Crystal, Symmetry, System, Functional, Remark, Result
dissociation of adsorbed CH₂C into adsorbed CHC and H on Mo/N-terminated β-Mo₂N(001), -, -, r2SCAN+rVV10//rev-vdW-DF2, the same calculation in rev-vdW-DF2 missed its lab check; the program warned about an electronic state, energy barrier for the surface reaction from the adsorbed initial state 0.79 eV
non-crystalline In–Ga–Zn oxide with [In]:[Ga]:[Zn] = 1:1:4, -, "In atom (bonded to 6 O; 3.90 Å from the defect) at an O vacancy holding one H (charge +1; as H on metal; the missing O was bonded to 1 In and 2 Zn; nearest metals Zn at 1.8 Å, In at 2.0 Å, Zn at 3.0 Å, Zn at 3.1 Å and Ga at 3.1 Å)", HSE06 on r2SCAN geometries, "such values missed their lab check, which had only other elements; a learned potential made the glass", C_Q (e²qQ/h) of ¹¹⁵In 144 MHz
tetragonal dihafnium silicide, "I4/mcm, #140", Hf–Si vacancy pair, PBEsol + transition-state theory with r2SCAN vibrations, the same calculation in r2SCAN missed its lab check on diffusion in compounds; a lower path may exist, "log10 D_defect (cm²/s) at 300 °C, in-plane (⊥ c) -15.8"
α-cristobalite SiO2(101) with 4.9 single silanols per nm², -, "C atom (in a molecule with no bond to the surface; bonded to H and 2 C; one of 5 alike) of intact adsorbed aniline, coverage 0.61 per nm²", r2SCAN on r2SCAN+rVV10 geometries, -, "net Bader charge of the carbon atom in the ground state 0.08 e; C Bader charge (core-hole state, incl. hole charge) -1.23 e; Bader electrons gained by the adsorbate upon core-hole creation (overestimates the charge transfer) 0.06; spread of the C 1s initial-state shifts across like atoms (highest minus lowest) 0.31 eV"
Σ3 (111)[1-10] symmetric tilt grain boundary in fcc Cu, -, "0 K tensile test along the boundary normal without Poisson contraction, 12-site bicrystal, smallest width 2.5 Å, boundary separation 12 Å, cutoff energy 450 eV, strain referenced to the pristine bicrystal length, tensile positive", r²SCAN, not fully relaxed, stress along the loading direction at 19.5% strain 16.6 GPa; stress along the loading direction at 21% strain 16.8 GPa
"loss of one H atom from adsorbed CH₄ to the Rh(111) surface, leaving CH₃* and H*", -, -, optB88-vdW//rev-vdW-DF2, the same calculation in rev-vdW-DF2 missed its lab check, energy barrier for the surface reaction from the adsorbed initial state 0.72 eV; E_TS relative to the gas-phase reactant 0.53 eV
gaseous MoH(CO)4, -, name: tetracarbonylhydridomolybdenum, binary-encounter-Bethe (BEB) theory on Hartree-Fock orbitals with an ωB97M-V threshold, not checked against measurements; its ionization threshold is unsure; Hartree-Fock's electronic state may differ from DFT's, electron-impact total ionization cross section (TICS) at 8 eV 0.0200 Å²; electron-impact total ionization cross section (TICS) at 10 eV 0.480 Å²; electron-impact total ionization cross section (TICS) at 12 eV 1.24 Å²; electron-impact total ionization cross section (TICS) at 15 eV 2.47 Å²; electron-impact total ionization cross section (TICS) at 20 eV 4.83 Å²; electron-impact total ionization cross section (TICS) at 30 eV 9.66 Å²
clean C54-TiSi₂(001) slab, -, "N atom (in C12H29N3Ta; bonded to 2 C and Ta) of reacted Ta(NtBu)(NEt2)3 (split into C12H29N3Ta (on Si and Ti) and C4H10N (on Si and Ti)), adsorbate coverage of 0.64 per nm²", r2SCAN+rVV10, "the thin slab distorts; the surface is metastable, as it has a lower form; other products may be lower", bond length d(N-C) 1.47 Å; bond length d(N-Ta) 2.03 Å; Δz above the uppermost heavy atom of the adsorbate-free surface 3.6 Å
CH₃C(C)CH₂* on Al/Co-terminated CoAl(110), -, -, rev-vdW-DF2, -, sum of net atomic Bader charges over the adsorbate -1.09 e; work function change upon adsorption at one adsorbate per 0.91 nm² -0.73 eV; highest-frequency harmonic mode of the adsorbate 3021 cm^-1
gas-phase reaction ZrH3 → ZrH2 + H, -, -, ωB97M-V//PBE0-D3(BJ), not checked against measurements; a ground state's spin is unsure, "bond strength as the dissociation enthalpy at T = 298 K 307.3 kJ mol⁻¹; reaction Gibbs energy, Δ_rG, at T = 298 K and p = 1 bar 275 kJ mol⁻¹; reaction Gibbs energy, Δ_rG, at T = 500 K and p = 1 bar 253 kJ mol⁻¹; reaction Gibbs energy, Δ_rG, at T = 700 K and p = 1 bar 231 kJ mol⁻¹"
"electron-induced breakup of a free W(NO) molecule into atomic tungsten, the NO⁺ cation and 2 outgoing electrons", -, -, PBE0-D3(BJ)//ωB97X-D3(BJ), not checked against measurements; a ground state's spin is unsure, thermochemical threshold E_th(0 K) 12.64 eV
dissociation of gas-phase SiH₃Br⁺ into SiH₃⁺ and Br, -, -, ωB97M-V//ωB97X-D3(BJ), not checked against measurements, dissociation energy at 0 K 1.41 eV
otherwise passivated Si(001)-(2×1):H surface, -, "reaction Si3H8(g) → Si3H7* + H* (dissociative adsorption) at the two atoms of one dimer (bare Si and bare Si), 2.36 nm² supercell", r2SCAN+rVV10, so low a frequency is only rough, lower limit for the imaginary reaction-coordinate frequency of the activated complex 110 cm^-1
"Li and P co-doped wurtzite GaN (8.33% and 8.33% of cation sites, respectively)", -, "zero external stress, random alloy modelled by one Ga₄₀Li₄P₄N₄₈ SQS", r²SCAN, not checked against measurements; functionals disagree widely, electromechanical coupling coefficient k_t² 0.3 %
gaseous NEtMe2, -, name: ethyldimethylamine, ωB97M-V//ωB97X-D3(BJ), -, change in cation energy upon geometry optimization from the neutral structure -0.72 eV
amorphous In-Ga-Zn oxide (In:Ga:Zn = 2:1:1), -, "O atom (bonded to 3 In; 3.73 Å from the defect) at interstitial H (charge -1; as a hydroxyl; nearest metals Zn at 2.1 Å, Zn at 2.3 Å, Ga at 2.3 Å, In at 2.7 Å and In at 3.0 Å)", HSE06 on r2SCAN geometries, "such values missed their lab check; a learned potential made the glass; it may ionize in a larger cell; metals trap two of the electrons, and in HSE06 such forms are almost never as stable as charge +1", ¹⁷O QCC (C_Q) 4.38 MHz
gaseous AlHMeCl, -, name: chlorohydrido(methyl)aluminium, binary-encounter-Bethe (BEB) theory on Hartree-Fock orbitals with an ωB97M-V threshold, not checked against measurements, maximum total electron-impact ionization cross section 9.44 Å²; electron impact energy at maximum σ_ion 66 eV
a 5-atom Ag cluster on bare wurtzite ZnO(10-10), -, unreacted with the surface, rev-vdW-DF2, "the same calculation in r2SCAN+rVV10 missed its lab check; the heaped form may be barely stable, or a saddle", energy of the heaped or upright form less the flat-lying form 0.48 eV
ZnO (P63mc) with Mg on 6.25% of the Zn sites (2.6×10²¹ cm⁻³), -, "periodic array of neutral dopants, at the undoped r2SCAN lattice, site symmetry 3m", r²SCAN, not checked against measurements, mean NN distance d_NN of Mg 1.958 Å; min. NN distance of Mg 1.956 Å; maximum nearest-neighbor (NN) distance d_max of Mg 1.964 Å; displacement of the Mg atom from its ideal lattice site 0.01 Å; average first-nearest-neighbor (1NN) distance at the host site prior to substitution 1.973 Å
"initially bare Al(110), after adsorbing 13.3 I per nm²", -, "removal of one surface atom as AlI3(g), 0.90 nm² cell", r2SCAN+rVV10, "not checked against measurements; a rebuilt layer, which a real surface needn't reach; an upper bound", "removal energy at the easiest site found, with any ligands taken from the surface -0.19 eV"
an adatom of H on free-standing monolayer phosphorene, -, -, HSE06, "such sites, shapes and spins missed their lab check", "z(H) − z(outer atomic plane), charge state q = 0 1.63 Å; H Bader charge, charge state 0 -0.45 e; net spin polarization N_↑ − N_↓ in the -1 charge state 0.0 μB; d_NN(H–P), q = -1 1.45 Å; z(H) − z(outer atomic plane), charge state q = -1 1.81 Å; H Bader charge, charge state -1 -0.47 e"
orthorhombic LuPdGa₂, "Cmcm, #63", "r²SCAN geometry, a < c < b setting", PBEsol, -, "a-axis ρ₀λ figure of merit in the constant-mean-free-path approximation 13.3 ×10⁻¹⁶ Ω m²; ρλ along the b axis at constant λ 17.2 ×10⁻¹⁶ Ω m²; (ρ₀λ)_c, constant mean free path 16.1 ×10⁻¹⁶ Ω m²; resistivity times electron mean free path (same λ for all states, from the directional mean of the conductivity) 15.3 ×10⁻¹⁶ Ω m²"
ZnInGaO4, R3m, Si on In's site, r2SCAN with HSE06 band edges, a further charge may be stable; this method missed its lab check, q_max (stable charge states) 1 e; lowest stable net charge 0.00 e
cubic yttria, -, "Zn dopant on an Y site, charge -1, on the Y site with 6 O at 2.28 Å, atom: O with 3 Y at 2.22 to 2.29 Å and 1 Zn at 2.27 Å, 2.3 Å from the defect", r2SCAN ΔSCF, such values missed their lab check, "O 1s core-level shift relative to the perfect crystal -0.63 eV; initial-state component of the oxygen 1s XPS chemical shift, referenced to the defect-free host -0.51 eV; core-hole screening component of the oxygen 1s XPS chemical shift vs. the defect-free crystal -0.12 eV"
"CH₃O* adlayer on HfSi(210) (Si termination, b < c < a)", -, surface cell area 1.07 nm², rev-vdW-DF2, not checked against measurements; the surface itself rearranges, "average formation energy per adsorbate at a coverage of 9.4 nm⁻², relative to gas-phase CH₄, H₂O and H₂ 0.13 eV"
hexagonal GaN (P63mc) with Cd substituting for 6.25% of the Ga atoms (2.7×10²¹ cm⁻³), -, "neutral dopants in a periodic supercell, undoped r2SCAN lattice parameters, without SOC", LAK on r2SCAN geometries, not checked against measurements; its carriers are neither clearly free nor bound, "CBM shift upon doping, with host-core alignment 0.015 eV; spectral weight P_Km(k) of the conduction band edge state 99 %; Cd character of the CBM 3.3 %; conduction band edge spin splitting (minority minus majority) 0.048 eV"
isolated neutral Mg–Tl atom pair, -, "most stable electronic state found, plus sign indicates excess positive charge on the Tl side", scalar-relativistic r2SCAN, -, electric dipole moment at an internuclear distance of 1.2 Å -0.80 D; electric dipole moment at an internuclear distance of 1.3 Å -0.80 D; electric dipole moment at an internuclear distance of 1.4 Å -0.86 D; electric dipole moment at an internuclear distance of 1.5 Å -0.95 D; electric dipole moment at an internuclear distance of 1.6 Å -1.07 D; electric dipole moment at an internuclear distance of 1.8 Å -1.33 D
CoSi, P213, "free-standing 1.75 nm thick (100) film, 32 atomic layers, both faces Co/Si-terminated and cut 1.32 Å above the next Co/Si layer, 300 K, current along the less conductive in-plane <100> axis", PBEsol on rescaled r2SCAN geometries, not checked against measurements; functionals differ widely on its moments, G_ball/W (ΔE_F = -0.2 eV) 5.19 G₀/nm; G_ball/W (ΔE_F = -0.1 eV) 5.68 G₀/nm; G_ball/W (ΔE_F = +0.1 eV) 4.96 G₀/nm; G_ball/W (ΔE_F = +0.2 eV) 6.20 G₀/nm
ZrO₂ (polar orthorhombic Pca2₁) doped with Ba on 3.12% of the cation sublattice and charge-balanced by vacancies on 1.56% of O sites, -, "(111)-oriented film at -2% biaxial strain, single Zr₃₁BaO₆₃ special quasirandom structure, lowest unconstrained polarization-switching path found for 32 formula units", r²SCAN, not checked against measurements, barrier height for polarization switching 26.2 meV per formula unit
amorphous In-Ga-Zn oxide (In:Ga:Zn = 2:1:2), -, "Zn atom (bonded to 5 O; to 4 O without the defect; 2.63 Å from the defect) at interstitial H (charge -1; as a hydroxyl; nearest metals Zn at 2.3 Å, Ga at 2.5 Å, Ga at 2.5 Å, Zn at 2.6 Å and Zn at 2.8 Å)", r²SCAN, "not checked against measurements; a learned potential made the glass; metals trap two of the electrons, and in HSE06 such forms are almost never as stable as charge +1; without the cell's charged background, about 0.2 eV higher per unit of positive charge; with the core hole its sign may differ", "initial-state Zn 1s core-level shift (CLS) from the mean Zn binding energy in the defect-free film -0.01 eV; Zn 1s BE shift (initial state only, same atom, defective minus pristine) -0.21 eV"
Zn-doped orthorhombic Pbcn Hf₀.₅Zr₀.₅O₂ with 3.12% of cation sites doped and charge-compensating O vacancies on 1.56% of O sites, -, "zero external stress, random alloy modelled by one Zr₁₆Hf₁₅ZnO₆₃ SQS", r2SCAN+rVV10, -, mean Bader net atomic charge on zinc 1.37 e; mean Bader net atomic charge on hafnium 2.73 e; mean Bader net atomic charge on zirconium 2.70 e; mean Bader net atomic charge on oxygen -1.36 e
wurtzite Al0.67Sc0.33N with B on 8.33% of the cation sites, -, "(0001) film at -1% biaxial strain, one quasi-random Al28Sc16B4N48 cell, uniform polarization reversal through the layered hexagonal structure", r²SCAN, the same calculation in r2SCAN+rVV10 missed its lab check; real films switch at far lower fields, "intrinsic coercive field for forward switching, from the steepest slope of the energy path 22.9 MV/cm; backward intrinsic coercive field (maximum-slope estimate from the switching path) 39.7 MV/cm"